First-principles data

| compound | symmetry | case | functional | CQ(⁷³Ge) [MHz] | integrated spin magnetization in the atom's Voronoi volume [electrons] |
|---|---|---|---|---|---|
| corundum (Al2O3) | - | substitutional calcium impurity at the aluminum site paired with a substitutional germanium impurity at the aluminum site, charge +1, spin 1/2, about C1 symmetry, nucleus: Ge with 6 O at 1.88 to 1.92 Å, part of the defect, 5.3 Å from the atom with the most spin | r2SCAN on HSE06 geometries | -3.49 | 0.000 |
| rutile GeO2 | P42/mnm | substitutional chromium impurity at the germanium site, charge -1, spin 3/2, about D2h symmetry, nucleus: Ge with 6 O at 1.84 to 1.92 Å, 2.86 Å from the atom with the most spin, mean of 2 alike | r2SCAN on HSE06 geometries | -22.8 | 0.007 |